Calculated properties

InSb, (110) film, about 9 Å thick, with P for the outermost Sb by GGA-PBE => electron affinity 4.40 eV
GaAlN2 [R3m], (11-20) surface, 6.3 Å film by GGA-PBEsol => electron affinity 3.78 eV
MoS2, free-standing 2D crystal by GGA-PBEsol => electron affinity 4.33 eV
MgO, (110)-oriented surface, 17.9 Å film by LDA => electron affinity 2.36 eV [observed: MgO (rocksalt, Fm-3m): electron affinity = 0.85 eV (300 K)]
YNbO4 [P2/c], (001)-oriented surface, 10.5 Å film by GGA-PBEsol => electron affinity 3.73 eV
BiSb7Te12 [R3m], free-standing 2D crystal, 2 layers by RPBE+D3 => electron affinity 4.11 eV
Ge2STe [Cm], (010)-oriented surface, 6.0 Å film by GGA-PBE => electron affinity 4.20 eV
Na2TaNbO6 [R-3], (11-20)-oriented surface, 11.1 Å film by WC => electron affinity 3.55 eV
OsSe2 [Pa-3], (001) surface, 8.9 Å film by GGA-PBEsol => electron affinity 4.54 eV
Ge2Sb2S5 [P-3m1], free-standing 2D crystal, 2 layers by HSE06@PBE => electron affinity 4.79 eV
BaSrNF [R3m], (11-20)-oriented surface, 7.7 Å film by GGA-PBEsol => electron affinity 1.45 eV
ZnIn2S4, free-standing 2D crystal by HSEsol (remark: doubtful) => electron affinity 6.91 eV